With r2SCAN ΔSCF on r2SCAN+rVV10 geometries, we obtain for a Cl atom (in Cl4Si2; bonded to Si, and to Ru of the surface; Cl-Si 2.13 Å, Cl-surface Ru 2.55 Å) of reacted Si2Cl6 (split into Cl4Si2 (on O and Ru) and 2 × Cl (on Ru)) on Ru(0001) with one hcp-bound O atom per four top-layer Ru atoms (2×2 periodicity) (areal coverage of 0.99 per square nanometer) (remark: not checked against measurements; other products may be lower) a chemical shift of the chlorine 2p3/2 binding energy relative to chlorine bonded to silicon in Si₂Cl₆ vapour, corrected by adding the work function of the adsorbate-free surface of -1.74 eV, an initial-state contribution to the Cl 2p3/2 core-level shift relative to Cl bonded to Si in gas-phase Si₂Cl₆, with the work function of the adsorbate-free surface added of 0.71 eV and an electronic relaxation part of the work-function-corrected chlorine 2p3/2 XPS shift vs. Cl attached to Si in Si₂Cl₆ vapour (Φ of the adsorbate-free surface added) of -2.45 eV.